{"formula": "Br2 Cl1 Tl1", "sg": "P1", "xc": "rVV10", "remark": "without LO-TO splitting", "highest zone-center phonon frequency [cm-1]": 205}